Zr4TiCo (space group #124); r2SCAN; cell volume per atom: 20.1 Å3/atom
Cu2NiSnS4 (space group #1); r2SCAN; density of states at the Fermi energy including spin-orbit interaction: 0.10 per eV per atom
Ca3Y3MnSe8 (space group #166); r2SCAN+rVV10; Ca 3d PDOS at EF (states/eV/Ca atom): 0.25; Y 4d PDOS at EF (states/eV/Y atom): 0.62; Mn 3d PDOS at EF (states/eV/Mn atom): 0.055; Se 4p PDOS at EF (states/eV/Se atom): 0.025
Y2GaSe (space group #63); r2SCAN; resistivity–mean free path product along the worst axis: 41.6 ×10⁻¹⁶ Ω m²